Relaxed structures from a DFT study of the gas-phase ligand exchange NbI5 + SiH(CH3)3 → NbHI4 + SiI(CH3)3

They can include metastable forms and fragments. Learned potentials proposed many of the starting structures.

The reactants' complex (3 C, 10 H, 5 I, 1 Nb and 1 Si atoms, singlet), relaxed in ωB97X-D3(BJ):
20
pbc="F F F"
Nb 0.229 -1.875 1.906
I 0.776 -3.157 -0.363
I -0.415 0.136 3.513
I 2.711 -0.937 1.876
I 0.491 -3.786 3.597
I -2.351 -2.113 1.325
C 1.605 0.63 -1.344
H 1.55 1.24 -2.261
H 1.949 -0.377 -1.62
H 2.351 1.08 -0.674
Si -0.074 0.573 -0.554
H 0.021 -0.392 0.613
C -0.555 2.174 0.256
H 0.206 2.491 0.985
H -0.656 2.966 -0.505
H -1.516 2.077 0.783
C -1.379 -0.085 -1.697
H -1.406 0.535 -2.608
H -2.375 -0.057 -1.232
H -1.164 -1.123 -1.993
